First-principles data

At the DFT (r2SCAN) level, Sc2Co5AlB2 (space group P4/mbm) shows a number of electrons in occupied 2p states per B atom of 2.7 and a DOS-weighted average of E − E_F over occupied B 2p states of -4.02 eV.